First-principles data

| crystal | symmetry | theory | net magnetic moment μ [μ_B/atom] |
|---|---|---|---|
| orthorhombic AgAlGe | Ama2 | DFT (PBEsol) | 0.00 |
| famatinite (Cu3SbS4) | - | r2SCAN meta-GGA | 0.00 |
| orthorhombic magnesium chromate (MgCrO4) | Cmcm | r²SCAN+rVV10 | 0.00 |
| triclinic sodium tricyanomethanide (NaC4N3) | P-1 | r2SCAN meta-GGA | 0.00 |
| Li2TlAlS4 | Pmn21 | r²SCAN+rVV10 | 0.00 |
| orthorhombic Ba2ZnSe3 | Pnma | r²SCAN+rVV10 | 0.00 |
| orthorhombic BaSrHg4 | Immm | r2SCAN meta-GGA | 0.00 |
| tetragonal CaPdGeSi2 | I4mm | DFT (PBEsol) | 0.00 |